Compound	Space group	measured	Method	Result
Mn2NBr	R-3m	-	r2SCAN+rVV10	density ρ 5.72 g/cm³; E_coh per atom 3.95 eV per atom
BaSc2F8	Cmmm	-	r2SCAN+rVV10	density ρ 3.12 g/cm³; energy relative to competing phases 79 meV per atom; E_coh per atom 5.84 eV per atom
KAlGeO4	Cc	-	PBE	density ρ 3.05 g/cm³; energy relative to competing phases -52 meV per atom; E_coh per atom 5.18 eV per atom
Th2S3-type titanium sesquioxide	-	Ti2O3 (trigonal, R-3c): density 4.6 g/cm³	r2SCAN+U	density ρ 5.21 g/cm³
CuCr2Se3Br	Ima2	-	r²SCAN	density ρ 5.52 g/cm³; E_coh per atom 3.58 eV per atom
triclinic Hg5Al2Br8	No. 2	-	r2SCAN+D4	density ρ 5.76 g/cm³
orthorhombic VMoB2	No. 38	-	r²SCAN	density ρ 7.25 g/cm³; energy relative to competing phases -16 meV per atom; E_coh per atom 6.41 eV per atom; total density of states (TDOS) at EF 0.44 per eV per atom
orthorhombic NaCuO2 (sodium cuprate(III))	No. 63	-	r²SCAN	density ρ 3.82 g/cm³; energy relative to competing phases 9 meV per atom; E_coh per atom 3.81 eV per atom
trigonal BaV2Cl6	No. 162	-	r2SCAN+U	density ρ 3.04 g/cm³
hexagonal NdMnPt3B	No. 191	-	r²SCAN	density ρ 13.44 g/cm³; total density of states (TDOS) at EF 0.314 per eV per atom
trigonal TlFe(SO4)2	No. 147	-	r²SCAN	density ρ 4.41 g/cm³; energy relative to competing phases -30 meV per atom; E_coh per atom 4.45 eV per atom
hexagonal Cr2S3 (dichromium trisulfide)	No. 182	Cr2S3 (phase not stated): density 3.8 g/cm³, cohesive energy 4.05 eV per atom (heats of formation)	r²SCAN	density ρ 4.00 g/cm³; energy relative to competing phases 79 meV per atom; E_coh per atom 4.13 eV per atom
tetragonal Cs2MnPdCl6	No. 123	-	r2SCAN+U	density ρ 4.07 g/cm³; energy relative to competing phases 21 meV per atom; total density of states (TDOS) at EF 0.09 per eV per atom
Li2SO4·H2O	P21	density 2.06 g/cm³ (monoclinic, single crystal, 298 K)	PBE	density ρ 1.96 g/cm³; energy relative to competing phases 8 meV per atom; E_coh per atom 4.28 eV per atom
NaLi3GeO4	P21/m	-	PBE	density ρ 3.10 g/cm³; energy relative to competing phases 20 meV per atom; E_coh per atom 4.36 eV per atom
As2O3	Fdd2	As2O3 (arsenolite, Fd-3m): density 3.87 g/cm³ (298 K, X-ray density); As2O3 (arsenolite, Fd-3m): cohesive energy 4.1007 eV per atom (0 K)	r2SCAN+rVV10	density ρ 4.11 g/cm³; energy relative to competing phases 35 meV per atom; E_coh per atom 4.20 eV per atom